Simulation summary

crystal; symmetry; system; theory; remark; result
InSb-IV; Cmcm; Bi substituting for In (site 2 of 2), 1 in 12; GAM; -; near-Fermi-level density of states (DOS, window half-width ≈ 0.4 eV) 0.391 states/eV per atom
Bi3Se3O; P63/m; (0001)-oriented surface, 15.1 Å slab; GAM; -; near-Fermi-level density of states (DOS, window half-width ≈ 0.2 eV) 0.435 states/eV per atom
magnesium scandium oxide Mg3Sc9O2; P-3m1; Cd substituting for Mg (Cd_Mg) (site 2 of 2), sublattice concentration 1/6; LDA; -; near-Fermi-level density of states (DOS, window half-width ≈ 0.4 eV) 0.973 states/eV per atom
Co2Ni8Zn; C2/m; (100) surface, 18.2 Å film; r2SCAN; -; surface energy σ 2.79 J m⁻²
SrHOI; P63mc; (11-20)-oriented surface, 8.4 Å slab; PBEsol; -; electron affinity (EA) 1.99 eV
rhodium zinc germanide Rh2ZnGe; P4/mmm; (110)-oriented surface, 6.4 Å slab; r²SCAN+D3(BJ)-ATM; -; E_vac − E_F 4.67 eV
calcium gold aluminum silicide Ca2Au3Al4Si2; Cmmm; -; MACE-MPA-0 (machine-learned potential); -; V/N 19.9 Å3/atom
ordered Sn0.5Ge0.5; P63mc; (10-10)-oriented surface, 3.7 Å thick hydrogen-passivated film; r2SCAN; -; surface energy referenced to the bulk and molecular H2 0.345 J m⁻²
Hf2ZrCoCu2Al3; Amm2; (110)-oriented surface, 3.7 Å slab; r²SCAN+rVV10; -; electron affinity (EA) 3.97 eV
Mn2FeB2; P4/mbm; -; HISS; -; magnetic moment 1.64 Bohr magnetons per atom
V3Mo; Cmcm; (001) surface, 6.4 Å film; PBEsol; -; theoretical E_g 0.00 eV
sodium copper zirconium sulfide Na2Cu2ZrS4; C2/m; (010)-oriented surface, 7.4 Å slab; MACE-MPA-0 (machine-learned potential); -; surface energy σ 0.58 J m⁻²
BaSrSI2; P1; -; r²SCAN+D3(BJ); doubtful; m_e* 0.87 m₀
intermetallic MoCu; P4/mmm; (101)-oriented surface, 8.7 Å slab; LDA; -; near-Fermi-level density of states (DOS, window half-width ≈ 0.2 eV) 0.814 states/eV per atom
potassium thallium selenide KTlSe3; Cmc21; (110)-oriented surface, 18.0 Å slab; HSE06; -; ionization energy 5.08 eV
AuNiBi2; P-3m1; -; SevenNet-l3i5 (machine-learned potential); -; lowest zone-center optical phonon frequency (negative if imaginary) 53.11 1/cm